{"formula": "stack of monoclinic HfO2(001) between TaN(001) electrodes", "case": "interface no. 1", "xc": "LAK", "remark": "one small model of the interface; the same calculation in HSE06 failed its lab check", "metal–dielectric conduction band offset (CBO) relative to E_F [eV]": 0.70}
{"formula": "stack of monoclinic HfO2(010) between TiN(001) electrodes with 3.7 more O per nm²", "case": "interface no. 2", "xc": "HSE06", "remark": "one small model of the interface; this method failed its lab check", "metal–dielectric conduction band offset (CBO) relative to E_F [eV]": 1.96}